Si DB (3 N back-bonds) with Sb on the Si site, Si3N4 on polar Al0.25Ga0.75N, near-interface, interface 2, Al0.25Ga0.75N (000-1) (N face)/amorphous Si3N4, d = 5.1 Å into the Si3N4 / DFT-r2SCAN (remark: one site in one model; its depth differs with its charge; not checked against measurements) / passivation reaction energy (negative if exothermic) exchanging atoms with rhombohedral Sb and Si (Fermi level at mid-gap of Al0.25Ga0.75N) 1.40 eV